1. quartz (SiO2) (space group P3_221, trigonal), point defect Pt_Si, net magnetization 1 μB (q = -3), 0 μB (q = -4): HSE06 (remark: one charge is never the lowest (negative U); an unsure charge correction; one vibration describes it poorly; such barriers missed their lab check, and real ones can be far lower) classical electron capture barrier at charge -3 from the configuration coordinate diagram 0.10 eV, Marcus-theory energy barrier to electron capture, initial charge -3 0.09 eV
2. Al (space group Fm-3m, cubic), interstitial B paired with Cu substituting for Al, 3.59 Å pair in a 108-site cell, 3 host atoms common to both first shells, B–Al coordination number 6: r2SCAN relaxation volume difference ΔΩ_rel (pair minus sum of isolated defects) 0.2 Å3, maximum host-atom displacement 0.13 angstrom, Bader charge on Cu -0.89 e, shortest Cu-Al interatomic distance 2.69 angstrom, displacement of Cu from the ideal lattice site 0.14 angstrom, Bader charge on B -3.65 e
3. layer of adsorbed C6H6 on Si/Ti-terminated C54-phase TiSi2(131) (lattice parameters a < b < c), 1.11 nm² surface supercell: rev-vdW-DF2 (remark: a forced packing, past saturation) Φ at 3.6 adsorbates per nm² 3.26 eV, mean Bader charge per adsorbate at 3.6 per nm² -0.35 e
4. low-density a-InGaZnO4 (ρ = 5.24 g/cm³), O atom (bonded to 1 In and 2 Ga; 2.86 Å from the defect) at an O vacancy holding two H (charge +2; as one H on metal and a hydroxyl; the missing O was bonded to 1 In, 1 Ga and 1 Zn; nearest metals Ga at 1.6 Å, Zn at 2.0 Å, Zn at 3.0 Å, In at 3.0 Å and In at 3.6 Å): LAK on r²SCAN geometries (remark: such values missed their lab check; a learned potential made the glass) ¹⁷O NMR quadrupolar coupling parameter C_Q 4.97 MHz
5. the reaction Co(EtCp)2* + H* → Co(EtCp)* + EtCpH* on Al/Co-terminated CoAl(110), EtCpH: 1-ethylcyclopentadiene: optB88-vdW//rev-vdW-DF2 (remark: this method puts whole depositions too far uphill) reaction energy relative to isolated adsorbed species, without coadsorbate interactions -1.12 eV
6. single F atom inserted into amorphous Ti35Si22N43, in one cell, at the highest saddle of the easiest endless path, with nearby atoms Si 1.76, Ti 2.27, Ti 2.50, Ti 2.73 Å away: r2SCAN (remark: a learned potential made the glass; no mode is imaginary here, as the unstable one also moves the host) lowest of the three normal-mode frequencies of fluorine in a rigid host 194 cm-1, partial-Hessian vibrational frequency (only the F atom displaced, middle of three modes) 244 cm-1, F vibrational frequency (frozen host, highest of three modes) 397 cm-1
7. bare tungsten(110), reaction [C2H5S]* + Hf(NMe2)4 → NMe2* + [C2H5S]Hf(NMe2)3 (Hf(NMe2)4 = tetrakis(dimethylamido)hafnium) at a full inhibitor layer of diethyl sulfide (bound by Et2S → C2H5S* + C2H5*; 2.7 per nm²), 1.48 nm² surface unit cell: rev-vdW-DF2//r²SCAN+rVV10 (remark: not checked against measurements; from a constrained structure, not a true saddle; the constraint may raise the top) transition-state energy relative to the separated reactants 1.62 eV, ΔE‡ (from the adsorbed state) 2.26 eV
8. second transition state in the aqueous cleavage of the Si-O bond of SiF3-OPO(OH)2 (a cluster model of phosphosilicate glass) by HF with H3O⁺, 3 further explicit waters, etchant at 1 mol/L, its parts already together, associative path; at this point: Si-O forms: B3LYP-D4/C-PCM Si–O(leaving group) distance 1.774 angstrom, imaginary frequency magnitude 74 cm-1, interatomic distance r(Si-O) for the developing bond 2.874 angstrom, angle between the forming bond and the leaving-group bond 79 °
9. hydrolysis of the Si–O bond of Si(CH3)2(OH)-OSiH3 (a low-k organosilicate cluster model) in aqueous solution, associative mechanism, in pure water, 3 extra water molecules treated explicitly: r²SCAN-D4/SMD//B3LYP-D4 (remark: this method missed its lab check; the change with temperature is unreliable) decadic logarithm of the Eyring–Polanyi rate per bond in s⁻¹ at 80 °C in neat water -5.6, decadic logarithm of the Eyring–Polanyi rate per bond in s⁻¹ at 160 °C in neat water -4.0
10. Ne + Ge system (two neutral atoms in free space), lowest electronic state identified: scalar-relativistic r²SCAN energy of the next electron configuration found above the lowest at 2.4 Å separation 0.56 eV, energy of the next electron configuration found above the lowest at 2.6 Å separation 0.35 eV
11. Ru (space group P6_3/mmc, hexagonal), unsupported (10-10) film with a thickness of 0.7 nm, made, 6-layer slab, Ru-terminated on both sides with an as-cut outer interlayer spacing of 0.78 Å, ordered O adlayer on the top surface at 8.7 atoms/nm²: r2SCAN (remark: magnetic here, unlike the bulk, perhaps spuriously) O height above the topmost atom of the film 0.97 angstrom, shortest O–Ru adsorbate–substrate distance 1.99 angstrom
12. Co (space group P6_3/mmc, hexagonal), cleavage fracture on a (0001) plane decorated with Zr_Co substitutional defects, 1 Zr per 4 primitive in-plane unit cells (planar density 4.78 × 10¹⁴ cm⁻²), electrically neutral cell, fracture plane between layers initially 1.98 Å apart: PBEsol largest site magnetic moment with the two halves pulled rigidly apart by 0.25 Å 1.68 μB, largest site magnetic moment with the two halves pulled rigidly apart by 0.45 Å 1.74 μB, largest site magnetic moment with the two halves pulled rigidly apart by 0.58 Å 1.76 μB, largest site magnetic moment with the two halves pulled rigidly apart by 0.65 Å 1.77 μB, largest site magnetic moment with the two halves pulled rigidly apart by 0.9 Å 1.80 μB, largest site magnetic moment with the two halves pulled rigidly apart by 1.4 Å 1.81 μB